Simulation summary

β-Si3N4(0001) with 6.0 NH2 and 6.0 NH per nm², C atom (in C4H14HfN3; bonded to 3 H and N; one of 4 alike) of the adsorbed product of the step N-Hf(NMe2)3* + NH3 → N-Hf(NH2)(NMe2)2* + HNMe2 (earlier: Hf(NMe2)4 binds at N-H and loses NMe2 as HNMe2), coverage 0.67 per nm² by PBEsol ΔSCF on r²SCAN+rVV10 geometries (remark: not checked against measurements; the product may have lower forms) → core-level C 1s binding-energy shift (relative to C bonded to 3 H and N in gaseous Hf(NMe2)4, a mean over 8 such atoms) -1.69 eV
hydroxylated (-111) facet of m-HfO2 bearing 2.3 terminal and 2.3 bridging OH groups plus 2.3 adsorbed H2O per nm², C atom (bonded to 2 O and C) of intact adsorbed acetic acid, surface concentration Γ = 0.76 nm⁻² by PBEsol ΔSCF on r²SCAN+rVV10 geometries (remark: not checked against measurements; at best metastable, as a reacted form is lower; less sure, as electrons probably drifted into a level that the hole pulls down) → core-level C 1s binding-energy shift (relative to C bonded to 2 O and C in gaseous AcOH) -1.20 eV
SiO2/4H-SiC structure with polar interfaces, C atom (bonded to 3 Si at 1.77 to 1.79 Å; 2.4 Å from the defect's centre; 1.0 Å into the 4H-SiC from the interface at the Si face (0001) of 4H-SiC) at a Si vacancy with added 2 H (charge -2; 3.4 Å into the 4H-SiC from the interface at the Si face (0001) of 4H-SiC) in a stack by HSE06 ΔSCF (remark: atoms' shifts narrowly missed their lab check; one small model of the interface) → core-level C 1s binding-energy shift (relative to the mean line inside the 4H-SiC without the defect) -2.48 eV
non-crystalline Al2O3 carrying 7.2 fluorine atoms per nm² of surface, C atom (bonded to H, 2 C and Pt; one of 3 alike) of intact adsorbed Pt(MeCp)Me3, surface concentration Γ = 0.90 nm⁻² by r²SCAN ΔSCF on r²SCAN+rVV10 geometries (remark: not checked against measurements; one small patch, and a learned potential made the glass; the surface is metastable, as it has a lower form) → core-level C 1s binding-energy shift (relative to C bonded to H, 2 C and Pt in gaseous Pt(MeCp)Me3, a mean over 3 such atoms) 0.66 eV, initial-state part of the C 1s shift (relative to C bonded to H, 2 C and Pt in gaseous Pt(MeCp)Me3, a mean over 3 such atoms) 1.42 eV, final-state (screening) part of the C 1s shift (relative to C bonded to H, 2 C and Pt in gaseous Pt(MeCp)Me3, a mean over 3 such atoms) -0.76 eV
α-cristobalite SiO2(101) with 4.9 single silanols per nm², C atom (in C10H26MoN3O; bonded to 3 H and C; one of 6 alike) of the adsorbed product of the step O-Mo(NtBu)2(NMe2)* + H2O → O-Mo(NtBu)(NHtBu)(NMe2)(OH)* (earlier: Mo(NtBu)2(NMe2)2 binds at O-H and loses NMe2 as HNMe2), coverage 0.61 per nm² by PBEsol ΔSCF on r²SCAN+rVV10 geometries (remark: not checked against measurements; the product may have lower forms) → core-level C 1s binding-energy shift (relative to C bonded to 3 H and C in gaseous Mo(NtBu)2(NMe2)2) 0.55 eV
bare Ru(0001) surface, C atom (bonded to H, 2 C and Zr, and to Ru of the surface) of intact adsorbed ZrCp(NMe2)3, surface concentration Γ = 0.99 nm⁻² by RPBE ΔSCF on r²SCAN+rVV10 geometries (remark: not checked against measurements; partly dissociated, with a bond stretched by over 18%) → core-level C 1s binding-energy shift (relative to C bonded to H, 2 C and Zr in gaseous ZrCp(NMe2)3, after adding the adsorbate-free surface's work function) -0.35 eV
bare TiN(100), C atom (in C5H5; bonded to H and 2 C, and to Ti of the surface; one of 2 alike) of reacted NiCp2 (split into C5H5Ni (on N) and C5H5 (on Ti)), coverage 0.86 per nm² by RPBE ΔSCF on r²SCAN+rVV10 geometries (remark: not checked against measurements; other products may be lower) → core-level C 1s binding-energy shift (relative to C bonded to 4 H in gaseous CH4, after adding the adsorbate-free surface's work function) -4.17 eV
hydroxylated wurtzite ZnO(0001), with 5.6 bridging OH per nm², C atom (in C3H10NOSn; bonded to 3 H and N; one of 2 alike) of the adsorbed product of the step O-SnMe(NMe2)2* + H2O → O-SnMe(NMe2)(OH)* + HNMe2 (earlier: SnMe(NMe2)3 binds at O-H and loses NMe2 as HNMe2), coverage 0.92 per nm² by r²SCAN ΔSCF on r²SCAN+rVV10 geometries (remark: not checked against measurements; the slab has an unscreened polarization field; the product may have lower forms) → core-level C 1s binding-energy shift (relative to C bonded to 3 H and N in gaseous SnMe(NMe2)3) -1.91 eV, initial-state part of the C 1s shift (relative to C bonded to 3 H and N in gaseous SnMe(NMe2)3) -0.67 eV, final-state (screening) part of the C 1s shift (relative to C bonded to 3 H and N in gaseous SnMe(NMe2)3) -1.24 eV
4H-SiC, Fe in an interstitial position, 4H polytype, charge +2, atom: C with 4 Si at 1.92 to 1.95 Å and 1 Fe at 2.18 Å, 2.2 Å from the defect by HSE06 ΔSCF on r²SCAN geometries (remark: such values missed their lab check) → core-level C 1s binding-energy shift (relative to the same site in the perfect crystal) 1.51 eV, core-level C 1s binding-energy shift (relative to the mean over C's sites in the perfect crystal) 1.53 eV
hydroxylated anatase TiO2(001) at a terminal OH coverage of 4.7 nm⁻², C atom (in C9H21O3Ti; bonded to H, O and 2 C; one of 3 alike) of the adsorbed product of the step O-H* + Ti(OiPr)4 → O-Ti(OiPr)3* + iPrOH, surface concentration Γ = 0.78 nm⁻² by HSE06 ΔSCF on r²SCAN+rVV10 geometries (remark: not checked against measurements; the real surface's full reconstruction is left out; the product may have lower forms) → core-level C 1s binding-energy shift (relative to C bonded to H, O and 2 C in gaseous Ti(OiPr)4) -0.44 eV
bare Cu(111) surface, C atom (in C10H14CuO4; bonded to 3 H and C; one of 4 alike) of the adsorbed product of the step Cu(acac)2 → Cu(acac)* + acac*, surface concentration Γ = 1.14 nm⁻² by RPBE ΔSCF on r²SCAN+rVV10 geometries (remark: not checked against measurements; the product may have lower forms; the hole is probably overscreened in this small cell) → core-level C 1s binding-energy shift (relative to C bonded to 4 H in gaseous CH4, after adding the adsorbate-free surface's work function) -1.37 eV